Computed values

hexagonal Ag1 Cu1 (space group P6/mmm), using the CuIn cell parameters by hybrid DFT (HSE06) => min. optical phonon freq. at Γ (imag. as negative) -44.84 1/cm
rock-salt VC, [110], [001] shear strain component = +2.25% by hybrid DFT (HSE06) => min. optical phonon freq. at Γ (imag. as negative) 554.6 1/cm
Ge5Si2C (space group P3m1) by SevenNet-0 (machine-learned potential) => min. optical phonon freq. at Γ (imag. as negative) 49.09 1/cm
trigonal Se1 Te5 Zr3 (space group P3m1), biaxial ε∥ = +1.6%, (0001) plane by r2SCAN+D3(BJ) => min. optical phonon freq. at Γ (imag. as negative) 19.73 1/cm